- Ni2HfGe2 (space group P4/nmm), (100) surface, 3.8 Å film: SevenNet-0 (machine-learned potential) surface energy 1.33 J/m²
- Ca2Ni3CuGa4 (space group P-4m2, no. 115), neutral copper-on-nickel antisite defect (Cu_Ni) (5-fold site), supercell of 30 atoms: r2SCAN meta-GGA mean outward shift of the defect site's first shell of neighbours 0.035 Å, largest shift of a host atom 0.257 Å
- YScCu2Ga2 (space group P-3m1, no. 164), scandium-site titanium (Ti_Sc), 1/6 substitution: optPBE-vdW (remark: doubtful: it includes the strain energy of another functional's geometry) substitution energy 0.68 eV
- Rb2InGaAs2O (space group Cm, no. 8): r2SCAN meta-GGA mean distance from In to its nearest neighbour 2.110 Å, mean distance from Ga to its nearest neighbour 1.867 Å
- MgHgGa2Al2S6Se2 (space group P1): WC (remark: doubtful) hole mass (harmonic mean over directions) 0.529 m_e
- Ti6GaC (space group R-3), (11-20) surface, 11.6 Å film: HSE06 hybrid DFT density of states within about 0.2 eV of the Fermi level 0.603 states/eV per atom
- Ti2Ni (space group I4/mcm, no. 140), (100) slab, d_slab = 11.9 Å: r2SCAN meta-GGA surface energy 2.23 J/m²
- Ba2In (space group Pnma, no. 62), (010) slab, d_slab = 5.8 Å: DFT-LDA work function 2.06 eV
- Sr2Pt2Sn (space group C2/c, no. 15), (100) slab, d_slab = 9.8 Å: SevenNet-l3i5 (machine-learned potential) surface energy 0.55 J/m²
- MgNi5 (space group Cmmm, no. 65), (100) slab, d_slab = 10.7 Å: SOGGA work function 4.46 eV
- Rh2Pt (space group I4/mmm, no. 139): r2SCAN meta-GGA lattice constant a 2.715 Å, lattice constant c 11.59 Å
- Co3IrSb4P4 (space group P1, no. 1): PET-OMat-S+D3(BJ) (machine-learned potential) transverse speed of sound in a polycrystal 3.307 km/s, elastic Debye temperature 428.3 K